[PBEsol+DMFT] ZrNi2B2 (space group I4/mmm): largest lasting moment of a d shell in the paramagnet = 0.089 μB, largest instantaneous moment of a d shell = 1.076 μB, mass enhancement of the quasiparticles = 1.200
[PBEsol+DMFT] NiAs2 (space group C2/c): largest lasting moment of a d shell in the paramagnet = 0.033 μB, largest instantaneous moment of a d shell = 0.955 μB
[PBEsol+DMFT] MnAl2 (space group P6/mmm) (remark: not the ground state): largest lasting moment of a d shell in the paramagnet = 2.457 μB, largest instantaneous moment of a d shell = 2.960 μB
[PBEsol+DMFT] Mo6AlSi (space group Pm-3): largest lasting moment of a d shell in the paramagnet = 0.063 μB, largest instantaneous moment of a d shell = 1.747 μB, mass enhancement of the quasiparticles = 1.096
[PBEsol+DMFT] FeGa2Te4 (space group P-42m), -3.6% uniaxial strain along [001], other dimensions held (remark: not the ground state): largest lasting moment of a d shell in the paramagnet = 2.988 μB, largest instantaneous moment of a d shell = 3.080 μB
[PBEsol+DMFT] Cu3Au-type Mn3Ge, uniaxial [001] strain of -1.2%: largest lasting moment of a d shell in the paramagnet = 2.855 μB, largest instantaneous moment of a d shell = 3.209 μB
[PBEsol+DMFT] MnCo2Al (space group Fm-3m): largest lasting moment of a d shell in the paramagnet = 3.237 μB, largest instantaneous moment of a d shell = 3.460 μB
[PBEsol+DMFT] Pt8NiAu (space group P4/m): largest lasting moment of a d shell in the paramagnet = 0.560 μB, largest instantaneous moment of a d shell = 1.053 μB, mass enhancement of the quasiparticles = 1.228
[PBEsol+DMFT] Ta3Mo3Sb2 (space group R32), in the unit cell of V3Mo3Sb2: largest lasting moment of a d shell in the paramagnet = 0.088 μB, largest instantaneous moment of a d shell = 1.708 μB, mass enhancement of the quasiparticles = 1.060
[PBEsol+DMFT] IrNi (space group Pm-3m): largest lasting moment of a d shell in the paramagnet = 0.104 μB, largest instantaneous moment of a d shell = 1.069 μB, mass enhancement of the quasiparticles = 1.203
[PBEsol+DMFT] LiVS3 (space group Cm): largest lasting moment of a d shell in the paramagnet = 0.000 μB, largest instantaneous moment of a d shell = 1.709 μB
[PBEsol+DMFT] Ta4V2N3 (space group C2/m): largest lasting moment of a d shell in the paramagnet = 0.263 μB, largest instantaneous moment of a d shell = 1.829 μB, mass enhancement of the quasiparticles = 1.249